ωB97M-V//ωB97X-D3(BJ) gives gaseous AlCl3(NHMe2) (name: trichloro(dimethylamine)aluminium) (remark: the ion is at best metastable) an Al 3s character of the excess-electron orbital in the relaxed anion of 38 %, an Al 3p character of the excess-electron orbital in the relaxed anion of 26 %, a Cl 3p character of the excess-electron orbital in the relaxed anion of 24 %, an excess-electron MO fraction outside the free atoms' occupied AO shells (optimized anion) of 9 % and an rms radius of the anion orbital holding the extra electron after geometry relaxation of 2.2 Å.

ωB97M-V//ωB97X-D3(BJ) predicts that gaseous Al(NH2)2 (name: diamidoaluminium) has an Al 3s character of the excess-electron orbital in the relaxed anion of 46 %, an Al 3p character of the excess-electron orbital in the relaxed anion of 30 %, a H 1s character of the excess-electron orbital in the relaxed anion of 6 %, a N 2s character of the excess-electron orbital in the relaxed anion of 5 %, a N 2p character of the excess-electron orbital in the relaxed anion of 4 % and an excess-electron MO fraction outside the free atoms' occupied AO shells (optimized anion) of 9 %.